- Al3B2P3O12(PO4)2 (I-4): r²SCAN mass density 2.51 g/cm^3, E_compound − E_competing phases 29 meV atom⁻¹, cohesion energy 5.91 eV per atom